Simulation summary

Ni2SbBr [P-4m2] was studied in DFT (PBE), where its volume equals 21.1 Å³ per atom.

Within DFT (PBEsol), VMoN2 [P-6m2] is found to have a volume of 9.1 Å³ per atom.

ordered Sn0.5Ge0.25Si0.25O2 [Cmm2] was studied in DFT (PBEsol), where its lowest optical phonon at the zone centre (negative if imaginary) equals 131.7 cm⁻¹ and its mean electronic relative permittivity equals 4.329.

Within DFT (PBE), SiPb [I-4m2] is found to have a density of states within about 0.2 eV of the Fermi level of 0.495 states/eV per atom and a mean Fermi velocity of 11.44 10⁵ m/s.

Within PET-OMat-S (machine-learned potential), MoPt5 intermetallic [Cm] is found to have a formation energy of -0.17 eV per atom.

Within PBE+D3(BJ), ordered Ti0.25Zr0.75S0.5Se1.5 [Pm] is found to have a density of 5.205 g/cm³, a mean distance to the nearest neighbour of 2.570 Å, a lattice constant a of 6.323 Å, a lattice constant b of 3.649 Å, a lattice constant c of 11.88 Å and a β of the conventional cell of 90.34 °.

Bi2OSe2 [P4/nmm] was studied in PET-OMat-S+D3(BJ) (machine-learned potential), where its shear modulus (Hill average) equals 23.44 GPa, its Young's modulus (Hill average) equals 62.83 GPa, its elastic constant C11 equals 120.7 GPa, its elastic constant C12 equals 75.03 GPa, its elastic constant C13 equals 38.78 GPa and its elastic constant C33 equals 77.07 GPa.

Within DFT (PBEsol), YAlO3 [R-3c] is found to have a formation energy of -3.45 eV per atom. In experiments on YAlO3 (perovskite, Pnma), the formation enthalpy is -1813.4 kJ/mol (298 K).

Within rev-vdW-DF2, MoReSn2Te8 (molybdenum rhenium tin telluride) [P3m1] is found to have a volume of 28.1 Å³ per atom.

ordered Sn0.4Si0.1Ge0.5 [R3m] was studied in DFT (r2SCAN), where its density of states within about 0.2 eV of the Fermi level equals 0.079 states/eV per atom.

Within DFT (PBE), ordered Hf0.5Ti0.5O2 [P-421m] (+6.75% shear strain between [100] and [001]) is found to have a mean distance to the nearest neighbour of 1.972 Å, a shortest distance from Ti to its first shell of neighbours of 1.910 Å and a longest distance from Ti to its first shell of neighbours of 2.117 Å.

Within DFT (LDA), YGaAl2N4 [P3m1] is found to have a lowest optical phonon at the zone centre (negative if imaginary) of 63.28 cm⁻¹.

Within MACE-MPA-0 (machine-learned potential), 2H-Ag is found to have a bulk modulus of 80 GPa. In the lab, Ag (phase not stated) shows a bulk modulus of 103.6 GPa (293 K, cubic, from single-crystal elastic constants).

Co3PbC (cobalt lead carbide) [Pm-3m] was studied in DFT (r2SCAN) (remark: doubtful), where its bulk modulus equals 174 GPa.

Within DFT (PBEsol), an isolated sheet of ScBiSe2Te is found to have a calculated band gap of 1.52 eV.

Hg6SSe5 [P3m1] was studied in AM05, where its lowest optical phonon at the zone centre (negative if imaginary) equals 20.31 cm⁻¹.